Computed values

Si(100)-(2×1), with one H on each dimer atom, tricarbonyl(trimethylenemethane)ruthenium adsorbed, 1.18 nm² cell by ωB97M-V//r²SCAN+rVV10 (remark: not checked against measurements) -> E_ads of the molecule (negative = bound) -0.49 eV
a-SiO2 with a surface OH coverage of 4.1 per nm², inhibitor layer of 2,2,6,6-tetramethyl-3,5-heptanedione (enol) (bound by Hthd + OH* → C11H19O2* + H2O), 1.45 nm² cell by rev-vdW-DF2//r²SCAN+rVV10 (remark: r2SCAN+rVV10 missed its lab check on layers' densities and losses; one patch of a glass that a learned potential made; the full layer is unfavourable at 200 °C and 100 Pa; the slab has a lower form) -> number of molecules per unit area at saturation (until sites run out or further molecules gain over 0.6 eV less than the first) 1.4 molecules per nm²